Simulation summary

Crystal	Symmetry	Case	Functional	Result
PdPt7Si4	I-42m, No. 121	-	PET-OMat-S (machine-learned potential)	V/N 15.7 Å³/atom
Sn2PtS6	C2/m	-	OFR2	effective mass of electrons 0.45 m₀
Cd3HgTe4	P-43m	-	DFT-r2SCAN	V/N 35.3 Å³/atom
fluorite-type SnO2	Fm-3m	-	DFT (LDA)	ΔE relative to Cc -220.1 meV/atom
RuIn3	P42/mnm	+1.2% shear strain between [001] and [110]	PET-MAD-S 1.6 (machine-learned potential)	lowest optical phonon frequency at Γ (imaginary shown as negative) 57.44 cm^-1
hexagonal Pd2Ge	-	-	PET-OMat-S (machine-learned potential)	V/N 15.4 Å³/atom
FeNiAl2	P4/mmm	-	DFT-PBEsol	V/N 11.5 Å³/atom
PtPbSbO6	P312, No. 149	-	DFT-PBEsol	bulk elastic modulus 95 GPa